Calculated properties

formula; symmetry; method; electron band mass [m_e]
SrAgPO4; No. 82; r2SCAN+D3(BJ); 0.56
Ag3SnF7; No. 8; DFT-PBEsol; 0.49